Calculated properties

RPBE on r²SCAN geometries predicts that Os diffusing by the vacancy mechanism in AuAl<sub>2</sub> (Fm-3m) (substitutional on the Al site, paired with V_Al) (remark: not checked against measurements) has a solute-vacancy binding energy (positive if they attract) of 1.84 eV.
r²SCAN gives Ge diffusing by the vacancy mechanism in WSi<sub>2</sub> (I4/mmm) (substitutional on the Si site, paired with V_Si) (remark: not checked against measurements; may not be converged with the cell's size) a solute-vacancy binding energy (positive if they attract) of 0.22 eV.
RPBE on r²SCAN geometries gives K diffusing by the vacancy mechanism in W<sub>2</sub>C (P-31m) (substitutional on the W site, paired with V_W) (remark: not checked against measurements) a solute-vacancy binding energy (positive if they attract) of 1.89 eV.
PBEsol on r²SCAN geometries predicts that Au diffusing by the vacancy mechanism in Ni<sub>2</sub>Al<sub>3</sub> (P-3m1) (substitutional on the Ni site, paired with V_Ni) (remark: not checked against measurements) has a solute-vacancy binding energy (positive if they attract) of 0.13 eV.